Computed values

Formula; Space group; Case; Method; Mean atomic volume [A^3/atom]
Mg2MoO8W; C2; no spin; r2SCAN; 12
GeSbTe; P3m1; -; r2SCAN+D4; 29
CoO4Sr2; P21/m; -; r2SCAN; 16
Pt3Th7; P63mc; -; r2SCAN; 28
CoLi2O4Tc; P-1; -; r2SCAN+U; 9
GdNiRhSi2; I-4m2; -; r2SCAN+rVV10; 16
ScPt4AuGe; P4/mmm; -; r2SCAN; 16
cubic perovskite rubidium cadmium fluoride; -; -; PBE0; 18
LuZr5CdIn; P4/mmm; -; r2SCAN+rVV10; 22
Rb2S6SnZr2; P-31m; no spin; r2SCAN; 29
AsV2; P4/nmm; -; PBEsol; 14
NaOSbZr; P4/nmm; -; r2SCAN; 19